Relaxed structures from a DFT study of one triplet O2 molecule in amorphous Ga2O3

They can include metastable forms, forms that only their symmetry keeps from distorting, and reference structures, such as a clean host or a free molecule. Many lattices were held, and may come from another functional. Learned potentials proposed many of the starting structures, and made any amorphous part.

A cell of the film (42 Ga and 63 O atoms), relaxed in r2SCAN+rVV10:
105
Lattice="10.7767 0.0736 0.2596 0.0737 10.7479 0.222 0.2595 0.2242 10.6648" pbc="T T T"
Ga 5.049 0.11 0.161
O 7.673 2.429 0.37
Ga 7.157 6.997 0.51
O 1.954 2.986 0.747
O 5.473 6.343 0.857
O 10.202 9.321 0.975
Ga 10.006 5.377 1.279
Ga 8.264 9.93 1.369
O 5.243 3.574 1.624
O 6.43 10.368 1.683
O 4.091 0.572 1.914
Ga 8.705 2.38 1.873
O 10.05 3.663 1.899
O 2.199 8.018 1.907
O 7.837 8.093 1.893
Ga 0.37 8.354 1.96
O 8.938 0.565 2.197
Ga 1.012 2.983 2.28
Ga 5.287 5.282 2.337
O 10.457 6.704 2.456
Ga 4.405 2.247 2.638
O 5.102 8.185 3.044
Ga 5.125 10.052 3.101
O 0.496 1.472 3.218
O 1.109 4.53 3.337
O 3.786 5.72 3.297
O 7.947 3.067 3.424
O 6.77 5.782 3.437
Ga 6.879 7.674 3.441
Ga 3.285 7.571 3.476
O 2.867 2.743 3.554
Ga 9.908 0.249 3.791
O 10.67 9.241 3.789
Ga 0.169 5.971 3.871
O 5.473 2.203 4.207
Ga 2.724 4.468 4.219
O 2.786 9.184 4.262
Ga 7.97 4.661 4.38
O 1.613 6.883 4.596
O 8.345 0.507 4.842
Ga 1.488 1.53 4.854
O 9.293 5.87 4.872
O 7.735 8.393 4.888
O 5.341 10.202 4.943
Ga 7.289 2.058 4.963
Ga 0.974 8.894 5.077
O 2.952 0.627 5.471
O 0.327 10.759 5.483
Ga 4.649 1.27 5.609
O 0.784 2.991 5.694
O 4.217 7.443 5.845
O 7.745 3.64 5.896
Ga 3.705 9.407 5.947
O 2.955 4.854 5.98
Ga 7.135 9.979 5.988
Ga 8.809 7.338 6.055
Ga 2.545 6.709 6.348
O 6.398 0.99 6.406
O 10.43 8.046 6.426
O 2.024 8.64 6.676
O 5.66 5.025 6.843
Ga 9.958 0.235 6.991
Ga 5.743 6.93 6.959
O 7.661 6.422 7.149
O 6.282 8.744 7.091
O 4.402 2.31 7.197
Ga 4.122 4.1 7.205
O 8.539 9.933 7.341
Ga 10.778 3.384 7.541
Ga 7.391 4.484 7.619
O 4.119 10.046 7.732
O 9.739 1.845 7.833
O 1.497 6.377 7.844
Ga 0.701 8.16 8.025
O 9.38 4.573 8.142
Ga 5.823 1.562 8.211
O 7.268 2.707 8.536
O 1.317 3.56 8.577
O 4.846 7.287 8.626
O 10.973 10.105 8.568
Ga 5.544 9.059 8.799
O 3.741 4.607 8.9
O 9.782 7.764 9.047
Ga 8.543 9.189 9.001
Ga 2.898 10.124 9.053
Ga 2.051 5.282 9.309
Ga 9.664 5.952 9.301
O 6.236 10.73 9.332
Ga 8.748 1.889 9.474
O 6.469 4.926 9.522
O 1.891 8.637 9.563
O 1.907 0.639 9.74
Ga 4.871 5.872 9.809
O 7.14 8.325 9.772
Ga 1.416 2.423 10.013
O 5.104 2.048 10.072
O 0.413 5.631 10.123
O 8.796 10.699 10.174
Ga 10.945 10.749 10.328
O 4.256 9.507 10.443
O 10.426 1.834 10.485
Ga 6.305 3.384 10.516
O 3.182 6.233 10.642
Ga 3.085 8.024 10.854
O 8.691 5.903 10.97

A cell of the film with one added O2 (42 Ga and 65 O atoms, net moment 2 μB), relaxed in r2SCAN+rVV10:
107
Lattice="10.8116 -0.0692 -0.0352 -0.0692 10.5861 -0.1108 -0.0352 -0.1108 10.7491" pbc="T T T"
O 9.657 6.222 -0.078
Ga 1.739 10.188 -0.113
O 6.087 0.874 0.029
O 0.76 1.192 -0.014
O 4.434 6.428 0.204
O 10.611 9.189 0.235
Ga 9.822 0.418 0.265
Ga 6.905 2.646 0.288
Ga 0.992 3.07 0.265
Ga 2.555 6.313 0.452
O 8.483 1.74 0.836
O 1.335 4.969 0.804
O 7.859 9.73 1.009
O 3.852 2.012 1.079
Ga 8.258 5.703 1.051
O 7.154 7.133 1.232
Ga 4.832 0.223 1.297
Ga 5.351 7.219 1.607
O 1.824 9.6 1.647
O 6.225 3.492 1.883
O 4.836 8.956 1.904
O 10.118 0.262 2.205
O 0.519 3.019 2.154
O 2.622 7.042 2.178
Ga 8.036 8.429 2.343
Ga 0.101 9.22 2.269
Ga 7.872 0.641 2.383
Ga 4.401 3.19 2.394
O 9.769 7.673 2.538
Ga 1.293 4.641 2.633
O 6.022 0.792 2.697
Ga 3.138 8.855 2.72
O 3.152 4.509 2.765
O 8.626 5.096 2.775
Ga 10.317 1.845 3.155
Ga 7.512 3.652 3.221
O 5.295 6.22 3.179
O 3.505 0.098 3.506
O 8.507 2.143 3.493
O 8.121 9.9 3.617
Ga 3.502 6.207 3.674
O 0.448 5.483 4.035
Ga 9.51 6.375 3.974
O 7.597 7.486 4.03
O 0.92 9.229 4.005
O 4.378 2.461 4.079
Ga 5.147 0.64 4.324
O 3.375 8.009 4.369
Ga 1.968 0.23 4.487
O 0.493 1.308 4.616
O 6.491 4.244 4.654
Ga 6.466 6.164 4.722
Ga 7.39 9.103 5.083
O 5.618 9.626 5.114
O 1.934 3.216 5.173
O 2.975 5.465 5.302
Ga 5.217 3.211 5.514
O 8.241 5.687 5.607
O 10.322 7.093 5.586
Ga 0.673 8.679 5.741
O 5.936 1.566 5.822
O 9.896 3.091 5.799
Ga 1.152 5.825 5.824
Ga 4.245 8.629 5.862
O 2.704 2.703 5.98
O 5.306 6.891 6.001
O 2.603 10.284 5.984
Ga 10.339 1.351 6.238
Ga 8.621 4.072 6.518
O 1.801 7.519 6.622
O -0.066 10.07 6.648
O 8.664 0.609 6.707
O 8.043 8.505 6.682
Ga 4.023 5.755 6.783
Ga 8.974 6.881 7.007
O 4.825 4.107 7.061
Ga 7.056 1.283 7.239
O 1.29 4.95 7.391
O 0.892 1.755 7.565
O 7.417 3.117 7.621
Ga 2.112 0.364 7.731
O 3.972 8.825 7.682
Ga 9.227 9.657 7.672
O 9.228 5.227 7.864
O 6.41 0.02 8.34
Ga 1.132 3.434 8.281
Ga 2.392 7.87 8.347
O 9.85 7.917 8.331
O 3.67 6.403 8.445
O 3.716 1.084 8.467
Ga 6.124 4.188 8.461
O 6.565 5.909 8.679
O 1.596 9.576 8.806
Ga 4.65 10.088 8.869
Ga 5.25 6.95 9.342
O 8.8 10.403 9.322
O 10.568 3.323 9.563
Ga 9.337 4.633 9.557
O 2.36 3.218 9.712
O 5.494 3.141 9.811
O 5.772 8.649 9.768
Ga 3.882 2.213 9.947
O 1.573 7.205 9.944
Ga 10.541 7.559 9.982
Ga 7.103 9.959 9.999
O 3.592 10.14 10.506
O 7.877 4.177 10.623

A cell of the film with one added O2 (42 Ga and 65 O atoms, net moment 2 μB), relaxed in r2SCAN+rVV10:
107
Lattice="10.8116 -0.0692 -0.0352 -0.0692 10.5861 -0.1108 -0.0352 -0.1108 10.7491" pbc="T T T"
O 9.42 6.267 -0.078
Ga 1.747 10.339 -0.058
O 6.176 0.84 0.156
Ga 7.004 2.595 0.205
Ga 0.922 3.035 0.182
Ga 9.754 0.346 0.259
O 4.261 6.576 0.296
O 10.669 9.232 0.343
Ga 2.42 6.415 0.609
O 1.289 4.97 0.796
O 8.561 1.742 0.884
Ga 7.885 5.451 0.925
O 7.942 9.667 0.888
O 7.018 7.076 1.23
O 4.085 2.193 1.343
Ga 4.855 0.391 1.469
Ga 5.227 7.424 1.635
O 6.518 3.758 1.684
O 1.874 9.917 1.711
O 0.833 2.715 2.041
O 4.705 9.139 2.023
Ga 8.104 8.296 2.167
O 10.05 0.26 2.281
O 2.495 7.248 2.294
Ga 0.166 9.308 2.339
Ga 7.99 0.619 2.398
Ga 4.74 3.546 2.375
Ga 1.544 4.354 2.513
O 9.852 7.667 2.485
O 3.322 4.684 2.635
O 8.614 5.001 2.576
O 6.168 0.912 2.838
Ga 2.953 9.093 2.993
Ga 10.403 1.882 3.116
O 5.199 6.404 3.206
Ga 7.521 3.645 3.408
O 7.988 9.687 3.458
O 8.609 2.152 3.578
Ga 9.648 6.155 3.631
O 3.728 0.272 3.708
O 0.334 4.898 3.713
Ga 3.375 6.353 3.718
O 1.076 9.152 3.936
O 5.607 3.698 4.034
O 7.75 7.16 4.099
Ga 5.483 0.238 4.405
O 0.564 1.436 4.623
Ga 6.346 6.014 4.639
O 3.42 8.125 4.563
Ga 2.418 1.139 4.74
O 3.056 2.785 4.994
Ga 7.75 8.788 5.011
O 7.616 4.681 5.072
O 2.592 5.561 5.166
O 5.974 9.338 5.291
O 10.183 6.156 5.42
Ga 4.752 2.99 5.552
Ga 0.783 4.908 5.555
Ga 1.212 9.144 5.713
O 5.815 1.479 5.778
O 10.203 3.41 6.023
O 5.15 6.491 5.991
Ga 4.582 8.284 5.959
O 2.557 10.451 5.976
Ga 10.494 1.533 6.265
O 8.963 8.571 6.308
Ga 8.627 4.203 6.516
O 8.785 0.808 6.719
Ga 3.479 5.47 6.796
O 1.176 7.666 6.816
O 0.169 10.341 6.786
Ga 10.028 7.094 6.986
O 4.623 4.01 7.09
Ga 7.075 1.323 7.183
O 1.612 4.891 7.268
O 1.137 1.981 7.462
O 7.38 3.172 7.54
O 6.903 7.687 7.572
O 3.889 8.812 7.567
O 9.171 5.498 7.746
Ga 9.431 9.818 7.678
Ga 2.109 0.46 7.788
O 6.411 0.025 8.293
O 3.78 1.131 8.349
Ga 1.385 3.512 8.373
Ga 5.966 4.096 8.426
O 3.486 6.454 8.376
Ga 2.223 7.891 8.356
O 10.036 8.117 8.519
O 7.591 7.939 8.56
Ga 4.587 10.113 8.734
O 1.775 9.649 8.913
O 6.278 5.747 9.015
O 8.816 -0.14 9.393
O 10.677 3.533 9.44
Ga 9.356 4.777 9.428
Ga 4.999 6.941 9.383
O 5.516 2.944 9.768
O 5.486 8.719 9.805
O 2.448 3.1 9.852
O 1.473 7.203 10.009
Ga 7.024 9.93 9.955
Ga 3.934 2.003 10.097
Ga 10.463 7.557 10.198
O 7.94 4.043 10.34
O 3.658 0.081 10.642
O 0.576 1.084 10.553

A cell of the film with one added O2 (42 Ga and 65 O atoms, net moment 2 μB), relaxed in r2SCAN+rVV10:
107
Lattice="10.8116 -0.0692 -0.0352 -0.0692 10.5861 -0.1108 -0.0352 -0.1108 10.7491" pbc="T T T"
Ga 1.724 10.486 -0.089
O 6.116 0.783 0.023
Ga 0.971 3.186 0.047
O 3.531 0.714 0.081
O 4.376 6.532 0.233
O 10.658 9.289 0.217
Ga 9.711 0.422 0.255
Ga 6.76 2.605 0.466
Ga 2.506 6.479 0.474
O 1.415 5.022 0.716
O 3.558 3.39 0.769
O 7.957 9.688 0.932
O 8.401 1.761 1.005
Ga 7.964 5.509 1.007
O 7.039 7.12 1.234
O 2.617 2.669 1.295
Ga 4.903 0.41 1.416
Ga 5.225 7.397 1.636
O 1.899 9.825 1.599
O 5.132 2.385 1.771
O 4.652 9.13 1.878
O 0.325 3.176 2.014
O 6.787 4.166 1.995
O 10.096 0.255 2.225
O 2.651 7.175 2.208
Ga 8.127 8.312 2.195
Ga 0.2 9.289 2.231
O 9.887 7.718 2.378
Ga 8.054 0.565 2.507
Ga 1.36 4.611 2.528
O 9.11 5.087 2.468
Ga 4.939 4.02 2.674
O 6.242 0.616 2.856
Ga 2.969 9.046 2.918
O 3.158 4.546 3.002
Ga 10.489 1.839 3.051
O 5.2 6.184 3.084
Ga 8.095 3.751 3.295
O 3.661 0.328 3.646
O 8.197 9.64 3.577
O 8.731 2.092 3.687
Ga 9.717 6.373 3.701
Ga 3.388 6.289 3.762
O 1.153 9.001 3.817
O 0.658 5.588 3.899
O 7.755 7.122 3.981
Ga 5.374 0.278 4.405
O 5.543 4.045 4.44
O 3.557 8.067 4.434
O 0.605 1.378 4.556
Ga 6.416 5.815 4.613
Ga 2.432 1.142 4.784
O 7.986 4.66 4.939
Ga 7.558 8.715 5.007
O 5.853 9.395 5.232
O 2.971 2.674 5.516
O 2.958 5.706 5.478
O 10.105 6.615 5.539
Ga 1.119 9.035 5.611
O 5.746 1.528 5.73
Ga 4.701 3.066 5.741
Ga 1.068 5.929 5.752
Ga 4.655 8.104 5.889
O 2.421 10.351 5.936
O 5.702 6.636 6.047
Ga 10.372 1.205 6.114
O 10.528 9.87 6.307
O 10.202 3.096 6.378
Ga 8.617 3.925 6.494
O 8.632 0.676 6.6
O 1.462 7.599 6.7
O 8.079 8.407 6.715
Ga 7.001 1.3 7.09
Ga 9.199 6.987 7.095
Ga 3.287 5.159 7.209
O 1.416 4.888 7.303
O 4.657 3.971 7.362
O 7.29 3.101 7.526
O 3.942 8.729 7.464
O 0.827 1.5 7.559
Ga 9.177 9.719 7.602
Ga 2.249 0.415 7.743
O 8.958 5.29 7.71
Ga 0.793 3.29 7.94
O 6.556 -0.05 8.198
O 3.95 0.99 8.197
Ga 2.308 7.899 8.321
O 9.947 8.04 8.386
O 3.541 6.439 8.487
Ga 4.805 9.995 8.465
Ga 6.13 4.173 8.582
O 6.504 5.9 8.87
O 1.897 9.677 8.907
O 2.242 3.024 9.325
Ga 5.142 6.937 9.336
O 8.755 10.425 9.279
O 10.507 3.499 9.404
Ga 9.2 4.733 9.454
Ga 3.834 2.129 9.69
O 5.571 8.725 9.692
O 5.447 3.033 9.848
O 1.475 7.251 9.934
Ga 7.074 9.923 9.991
Ga 10.456 7.595 10.09
O 7.77 4.063 10.406
O 9.363 6.186 10.576
O 0.523 1.204 10.677

A cell of the film with one added O2 (42 Ga and 65 O atoms, net moment 2 μB), relaxed in r2SCAN+rVV10:
107
Lattice="10.5724 -0.0735 -0.2664 -0.0715 10.5993 0.0797 -0.2648 0.0757 10.5738" pbc="T T T"
O 10.168 0.232 0.229
Ga 7.946 7.081 0.159
Ga 1.085 9.797 0.206
O 2.265 5.38 0.374
O 9.316 5.795 0.403
O 6.701 2.849 0.536
O 8.462 8.779 0.486
O 4.276 7.082 0.566
O 5.057 9.719 0.664
Ga 3.136 1.487 0.925
O 9.333 2.639 0.945
Ga 0.741 6.528 0.902
Ga 6.197 4.556 1.105
O 2.019 2.914 1.168
O 6.688 6.471 1.33
Ga 7.794 1.657 1.505
O 0.734 8.329 1.515
O 2.198 10.541 1.508
Ga 9.519 4.29 1.724
O 4.567 4.134 1.991
Ga 9.405 9.288 2.042
Ga 2.477 4.448 2.229
O 4.38 1.358 2.313
O 0.56 5.167 2.257
Ga 4.346 7.112 2.36
Ga 4.702 10.163 2.393
O 7.801 4.596 2.466
O 8.535 0.318 2.551
O 2.833 6.235 2.812
O 8.937 7.698 3.03
O 3.673 8.75 2.967
Ga 1.839 9.296 3.017
Ga 7.455 6.477 3.075
O 6.909 2.116 3.295
Ga 5.074 2.855 3.312
O 0.154 10.077 3.441
O 6.098 9.802 3.557
O 9.556 3.048 3.705
O 5.709 6.989 3.659
Ga 10.084 1.02 3.762
O 2.326 4.082 4.13
Ga 7.254 0.487 4.256
Ga 7.794 3.783 4.26
O 5.899 4.294 4.329
O 1.232 7.913 4.422
Ga 2.127 6.025 4.496
Ga 10.014 7.016 4.457
O 1.127 1.841 4.628
O 8.251 5.844 4.688
Ga 5.673 8.452 4.755
O 2.565 10.231 4.76
O 4.498 2.119 4.932
Ga 0.569 3.636 4.942
O 8.9 0.343 5.081
O 0.413 5.546 5.066
Ga 2.848 1.393 5.185
O 3.609 6.212 5.644
Ga 5.037 5.024 5.739
Ga 1.365 9.297 5.766
O 6.327 0.478 5.934
O 7.176 8.435 5.901
O 7.598 3.037 5.992
O 9.663 7.924 6.11
O 4.626 8.825 6.208
Ga 5.899 2.236 6.364
Ga 8.015 6.718 6.386
Ga 9.114 9.697 6.521
O -0.027 2.966 6.739
O 6.208 6.074 6.764
O 2.012 4.582 6.93
O 0.362 10.461 6.854
Ga 3.623 7.511 6.962
O 2.732 1.691 7.077
O 4.899 3.734 7.074
O 1.878 8.113 7.081
O 9.139 5.377 7.181
Ga 6.174 9.599 7.188
Ga 8.926 3.425 7.279
Ga 0.912 1.543 7.531
O 1.409 5.42 7.59
O 7.912 9.827 7.942
O 5.721 1.756 8.303
Ga 3.886 2.597 8.334
O 8.788 1.868 8.536
Ga 6.358 5.439 8.473
Ga 0.913 8.217 8.634
O 7.614 4.098 8.701
O 3.937 7.023 8.659
O 5.182 9.532 8.762
O 7.624 6.806 8.931
Ga 9.325 5.585 9.03
O 3.053 4.03 9.137
O -0.288 9.471 9.239
O 1.063 1.829 9.378
Ga 7.138 2.451 9.376
O 10.285 3.962 9.403
O 0.231 6.804 9.563
O 2.207 9.049 9.734
Ga 8.583 10.08 9.655
Ga 5.372 0.408 9.818
O 3.836 1.486 9.93
O 5.354 5.044 9.93
Ga 3.988 8.574 9.946
Ga 9.976 2.054 9.998
Ga 1.484 3.801 10.021
Ga 3.606 5.7 9.955
O 7.193 0.7 10.347

A cell of the film with one added O2 (42 Ga and 65 O atoms, net moment 2 μB), relaxed in r2SCAN+rVV10:
107
Lattice="10.5724 -0.0735 -0.2664 -0.0715 10.5993 0.0797 -0.2648 0.0757 10.5738" pbc="T T T"
O 10.193 0.231 0.19
Ga 7.928 7.075 0.179
Ga 1.093 9.737 0.238
O 2.261 5.403 0.413
O 9.305 5.798 0.428
O 6.734 2.832 0.521
O 8.45 8.772 0.492
O 4.35 7.069 0.588
O 4.982 9.83 0.643
Ga 3.122 1.495 0.89
Ga 0.691 6.515 0.911
O 9.362 2.618 0.959
O 2.027 2.946 1.119
Ga 6.158 4.509 1.096
O 6.674 6.41 1.312
Ga 7.819 1.622 1.473
O 0.665 8.316 1.533
O 2.184 10.55 1.512
Ga 9.532 4.242 1.803
O 4.556 4.076 1.998
Ga 9.443 9.224 2.04
Ga 2.488 4.434 2.237
O 4.342 1.354 2.314
O 0.555 5.18 2.298
Ga 4.354 7.116 2.383
Ga 4.705 10.176 2.409
O 8.561 0.297 2.54
O 7.771 4.56 2.467
O 2.897 6.187 2.847
Ga 7.46 6.419 3.049
O 8.931 7.643 3.006
O 3.687 8.764 2.977
Ga 1.858 9.301 3.089
O 6.901 2.085 3.283
Ga 5.056 2.811 3.33
O 6.132 9.776 3.542
O 0.149 10.04 3.458
Ga 10.089 1.012 3.71
O 9.549 3.109 3.673
O 5.737 6.966 3.661
O 2.317 4.072 4.142
Ga 7.274 0.476 4.243
Ga 7.765 3.727 4.243
O 5.868 4.259 4.334
O 1.302 7.841 4.345
Ga 10.034 7.01 4.434
O 1.089 1.874 4.55
Ga 2.118 6.018 4.508
O 8.264 5.821 4.679
Ga 5.793 8.421 4.755
O 4.505 2.019 4.946
O 2.449 10.201 4.855
Ga 0.562 3.669 4.959
O 8.913 0.452 5.079
Ga 2.777 1.411 5.179
O 0.432 5.563 5.181
Ga 4.967 4.934 5.742
O 3.519 6.068 5.751
Ga 1.172 9.204 5.798
O 6.366 0.376 5.938
O 7.311 8.338 5.914
O 9.976 8.285 5.851
O 7.57 3.018 5.991
O 4.769 8.65 6.237
Ga 5.903 2.135 6.393
Ga 7.861 6.576 6.354
Ga 9.199 9.858 6.545
O -0.056 3.112 6.727
O 6.116 6.014 6.775
O 2.586 2.148 6.942
O 0.401 10.624 6.92
Ga 3.623 7.437 6.966
O 3.807 0.038 7.11
O 4.951 3.682 7.1
O 1.9 8.072 7.109
O 9.105 5.472 7.18
Ga 6.259 9.503 7.229
Ga 8.89 3.476 7.264
Ga 0.874 1.706 7.526
O 7.984 9.827 7.937
O 2.912 10.398 8.072
O 5.772 1.716 8.299
Ga 3.791 2.778 8.3
O 8.811 1.899 8.504
Ga 6.262 5.432 8.516
O 7.589 4.128 8.687
O 4.036 7.035 8.673
Ga 0.959 8.135 8.678
O 2.843 4.266 8.879
O 5.367 9.46 8.864
O 7.527 6.79 8.964
Ga 9.257 5.584 9.051
O -0.239 9.41 9.254
O 1.084 1.912 9.371
Ga 7.168 2.451 9.355
O 10.228 3.978 9.402
O 0.227 6.719 9.546
Ga 8.612 10.054 9.666
Ga 5.384 0.464 9.781
O 3.851 1.642 9.885
O 5.23 4.908 9.92
Ga 3.552 5.743 9.946
O 2.217 8.832 9.897
Ga 9.99 2.063 9.99
Ga 1.44 3.875 9.98
Ga 4.066 8.561 9.979
O 7.225 0.694 10.339

A cell of the film with one added O2 (42 Ga and 65 O atoms, net moment 2 μB), relaxed in r2SCAN+rVV10:
107
Lattice="10.5724 -0.0735 -0.2664 -0.0715 10.5993 0.0797 -0.2648 0.0757 10.5738" pbc="T T T"
O 8.934 5.794 0.106
Ga 7.701 7.193 0.091
O 10.187 0.294 0.18
Ga 1.081 9.829 0.23
O 2.379 5.327 0.381
O 4.213 7.15 0.503
O 6.638 2.83 0.552
O 8.445 8.786 0.565
O 5.076 9.774 0.616
O 9.188 2.741 0.792
Ga 3.245 1.412 0.89
O 2.349 2.972 0.99
Ga 1.095 6.624 0.975
Ga 6.175 4.546 1.083
Ga 9.416 4.49 1.373
O 6.565 6.467 1.374
Ga 7.806 1.647 1.502
O 0.831 8.383 1.541
O 2.235 10.539 1.536
O 4.638 4.121 2.071
Ga 2.721 4.413 2.166
O 0.374 5.393 2.157
Ga 9.35 9.239 2.164
O 4.465 1.317 2.296
Ga 4.415 7.112 2.305
O 7.842 4.594 2.45
Ga 4.781 10.127 2.374
O 0.643 1.635 2.46
O 0.625 2.873 2.487
O 8.575 0.318 2.571
O 2.855 6.234 2.723
O 8.9 7.617 3.03
O 3.742 8.739 2.977
Ga 7.432 6.41 3.092
Ga 1.873 9.252 3.073
O 6.94 2.083 3.297
Ga 5.112 2.78 3.347
O 6.185 9.742 3.536
O 0.122 9.944 3.614
O 5.699 6.929 3.709
Ga 10.127 0.971 3.916
O 9.541 2.928 3.943
O 2.284 4.061 4.014
Ga 7.833 3.72 4.248
Ga 7.278 0.465 4.265
O 5.933 4.231 4.334
O 1.272 7.762 4.319
Ga 2.107 5.977 4.427
Ga 10.017 6.92 4.424
O 8.277 5.818 4.725
Ga 5.717 8.428 4.751
O 2.445 10.097 4.842
O 4.498 2.006 4.926
O 1.124 1.797 5.017
Ga 0.558 3.628 5.071
O 8.88 0.359 5.158
O 0.454 5.5 5.19
Ga 2.889 1.222 5.298
Ga 4.994 4.955 5.702
O 3.528 6.086 5.656
Ga 1.08 9.157 5.741
O 6.328 0.409 5.934
O 9.895 8.186 5.863
O 7.247 8.386 5.926
O 7.601 3.04 6.015
O 4.677 8.749 6.199
Ga 5.935 2.174 6.39
Ga 7.864 6.66 6.378
Ga 9.134 9.757 6.609
O 6.131 6.008 6.731
O 0.04 3.185 6.925
Ga 3.566 7.475 6.876
O 4.884 3.657 6.997
O 0.355 10.486 7.005
O 2.789 1.63 7.145
O 1.836 8.059 7.06
Ga 6.197 9.529 7.221
Ga 8.879 3.498 7.297
O 9.118 5.596 7.269
Ga 0.936 1.605 7.477
O 7.908 9.865 7.986
O 5.786 1.799 8.311
Ga 3.885 2.677 8.294
O 8.767 1.965 8.512
Ga 6.302 5.545 8.514
O 3.925 7.089 8.602
Ga 0.969 8.269 8.647
O 7.569 4.19 8.653
O 5.126 9.624 8.714
O 2.908 4.207 8.775
O 7.094 7.178 8.89
Ga 9.529 5.645 9.051
O 10.222 9.268 9.069
O 1.065 1.888 9.352
Ga 7.153 2.547 9.404
O 0.436 6.795 9.639
O 2.219 9.178 9.704
Ga 8.567 10.063 9.719
Ga 5.412 0.478 9.766
O -0.24 4.103 9.806
Ga 3.572 5.75 9.831
O 3.887 1.578 9.884
Ga 9.966 2.093 9.936
Ga 1.553 3.774 9.904
O 5.253 4.964 9.908
Ga 3.991 8.64 9.884
O 7.222 0.724 10.353

A cell of the film with one added O2 (42 Ga and 65 O atoms, net moment 2 μB), relaxed in r2SCAN+rVV10:
107
Lattice="10.5724 -0.0735 -0.2664 -0.0715 10.5993 0.0797 -0.2648 0.0757 10.5738" pbc="T T T"
O 7.804 5.381 0.133
O 10.182 0.225 0.155
Ga 7.448 7.235 0.215
Ga 1.089 9.807 0.288
O 2.378 5.094 0.449
O 6.608 2.808 0.518
O 3.664 7.239 0.508
O 10.356 5.885 0.596
O 5.112 9.652 0.602
O 9.16 2.76 0.733
O 8.419 8.71 0.663
Ga 3.35 1.313 0.917
Ga 6.169 4.584 0.924
Ga 1.627 6.782 0.877
O 2.421 2.832 1.05
Ga 9.152 4.581 1.114
Ga 7.783 1.643 1.473
O 6.213 6.671 1.57
O 0.988 8.368 1.573
O 2.241 10.549 1.608
O 4.758 4.108 2.109
O 4.653 1.243 2.245
Ga 2.89 4.289 2.167
Ga 9.3 9.211 2.248
Ga 4.449 7.074 2.268
O 0.595 1.911 2.411
Ga 4.903 10.041 2.376
O 8.611 0.34 2.546
O 0.507 3.148 2.461
O 7.951 4.69 2.594
O 2.814 6.186 2.67
O 3.831 8.687 3.006
O 8.842 7.589 3.106
Ga 1.941 9.247 3.07
O 7.019 2.09 3.298
Ga 7.352 6.376 3.252
Ga 5.209 2.747 3.358
O 6.31 9.674 3.543
O 0.145 9.949 3.586
Ga 10.158 0.987 3.853
O 9.58 2.897 3.968
O 2.308 4.053 3.981
O 5.651 6.818 3.955
Ga 7.327 0.472 4.273
Ga 7.903 3.717 4.311
O 1.277 7.738 4.303
O 6.001 4.183 4.409
Ga 2.151 5.979 4.436
Ga 9.985 6.914 4.49
Ga 5.803 8.414 4.801
O 2.458 10.097 4.806
O 4.539 1.941 4.88
O 8.306 5.851 4.91
O 1.151 1.766 5.006
O 8.949 0.326 5.122
Ga 0.58 3.587 5.108
O 0.445 5.458 5.054
Ga 2.931 1.212 5.291
Ga 5.078 5.005 5.745
O 3.534 6.067 5.699
Ga 1.073 9.18 5.679
O 6.406 0.433 5.937
O 9.951 8.204 5.869
O 7.321 8.416 6.022
O 7.727 3.032 6.057
O 4.728 8.802 6.192
Ga 6.029 2.213 6.401
Ga 7.883 6.68 6.557
Ga 9.088 9.734 6.591
Ga 3.62 7.521 6.849
O 0.066 3.187 6.937
O 4.854 3.609 6.932
O 6.143 6.043 6.856
O 1.923 8.171 6.98
O 2.782 1.585 7.136
O 0.344 10.418 7.142
Ga 6.205 9.566 7.265
Ga 8.947 3.58 7.445
Ga 0.934 1.584 7.488
O 9.154 5.771 7.599
O 7.931 9.9 8.027
O 5.771 1.746 8.283
Ga 3.904 2.639 8.258
O 8.755 1.953 8.515
O 7.405 4.097 8.501
Ga 1.038 8.49 8.53
O 3.898 7.152 8.596
O 2.811 4.114 8.715
Ga 6.368 5.603 8.684
O 5.043 9.655 8.679
O 6.879 7.37 9.008
Ga 10.08 5.819 9.209
O 10.147 8.919 9.246
O 1.036 1.794 9.381
Ga 7.125 2.506 9.369
O 1.125 6.806 9.415
O -0.217 4.055 9.619
O 2.205 9.477 9.611
Ga 3.338 5.741 9.652
Ga 5.416 0.436 9.772
Ga 3.884 8.665 9.842
Ga 8.564 9.923 9.765
O 3.911 1.546 9.879
Ga 9.927 2.021 9.929
O 5.051 5.049 9.881
Ga 1.571 3.591 9.955
O 7.217 0.668 10.368
